Q: What does DFT-HSE06 give for ZnInGaO4 [R3m] (ordered model, (1 Zn + 3 In)-coordinated O site)?
A: The dNN(O–Zn) is 1.98 Å, the O–Zn stretching force constant for the nearest Zn atom is 5.2 eV/Å², the interatomic separation r(O-In) for the 3 In atoms closest to O is 2.19 Å and the O–In stretching force constant for the 3 nearest In neighbors is 4.2 eV/Å².